Computed values

Formula & Case & Theory & Result \\
\hline
zb-AlN:Ga,Lu with Ga on 8.33% and Lu on 8.33% of cation sites & 0 GPa, Al₄₀Ga₄Lu₄N₄₈ quasirandom supercell, single configuration & r²SCAN+rVV10 & effective coordination number (ECN) of Al 4.0; mean interatomic distance from Al to its bonded neighbors 1.899 Å; effective coordination number (ECN) of Lu 4.0; mean interatomic distance from Lu to its bonded neighbors 2.129 Å; effective coordination number (ECN) of Ga 4.0; mean interatomic distance from Ga to its bonded neighbors 1.957 Å \\
zb-AlN:Be,Zr with Be on 8.33% and Zr on 8.33% of cation sites & 0 GPa, Al₄₀Be₄Zr₄N₄₈ quasirandom supercell, single configuration & r²SCAN+rVV10 & effective coordination number (ECN) of Al 4.0; mean interatomic distance from Al to its bonded neighbors 1.893 Å; effective coordination number (ECN) of Zr 4.0; mean interatomic distance from Zr to its bonded neighbors 2.044 Å; effective coordination number (ECN) of Be 3.9; mean interatomic distance from Be to its bonded neighbors 1.836 Å \\
Y-doped AlN in the planar-constrained layered hexagonal phase (16.7% overall cation substitution, dopants only in every other (0001) plane) & relaxed lattice, Al₄₀Y₈N₄₈ simulation cell & r²SCAN+rVV10 & effective coordination number (ECN) of Al 4.3; mean interatomic distance from Al to its bonded neighbors 1.974 Å; effective coordination number (ECN) of Y 4.8; mean interatomic distance from Y to its bonded neighbors 2.183 Å; effective coordination number (ECN) of N 4.2; mean interatomic distance from N to its bonded neighbors 1.995 Å \\
NaCl-type Al₀.₆₇Sc₀.₃₃N with 8.33% Zn and 8.33% Ti substitution on the cation sublattice & 0 GPa, Al₂₄Sc₁₆Ti₄Zn₄N₄₈ quasirandom supercell, single configuration & r²SCAN+rVV10 & effective coordination number (ECN) of Al 5.8; mean interatomic distance from Al to its bonded neighbors 2.071 Å; effective coordination number (ECN) of Sc 5.9; mean interatomic distance from Sc to its bonded neighbors 2.170 Å; effective coordination number (ECN) of Zn 5.8; mean interatomic distance from Zn to its bonded neighbors 2.184 Å \\
zinc blende Al0.75Sc0.25N with Ca on 4.17% of the cation sites and O on 4.17% of the anion sites & stress-free, one quasi-random Al34Sc12Ca2N46O2 cell & r²SCAN+rVV10 & effective coordination number (ECN) of Al 4.0; mean interatomic distance from Al to its bonded neighbors 1.906 Å; effective coordination number (ECN) of Sc 4.0; mean interatomic distance from Sc to its bonded neighbors 2.069 Å; effective coordination number (ECN) of Ca 4.0; mean interatomic distance from Ca to its bonded neighbors 2.231 Å \\
AlN, layered hexagonal, buckling suppressed by constraint, cation-site dopants Zn (16.7%) and Ge (16.7%) & 0 GPa, Al₃₂Zn₈Ge₈N₄₈ quasirandom supercell, single configuration & r²SCAN+rVV10 & effective coordination number (ECN) of Al 4.3; mean interatomic distance from Al to its bonded neighbors 1.938 Å; effective coordination number (ECN) of Zn 4.4; mean interatomic distance from Zn to its bonded neighbors 2.051 Å; effective coordination number (ECN) of Ge 4.2; mean interatomic distance from Ge to its bonded neighbors 1.912 Å \\